Computed values

Task: estimate the r2SCAN+rVV10 result for a C atom (in C5H14InO; bonded to 3 H and In; one of 2 alike) of reacted InMe2(OiPr) (turned into C5H14InO (with H from the slab, on O)) on α-cristobalite SiO2(101) with 4.9 single silanols per nm² (coverage 0.61 per nm²) (remark: other products may be lower).
Answer: bond length C-H 1.09 Å, bond length C-In 2.15 Å and height above the adsorbate-free surface's top heavy atom 2.2 Å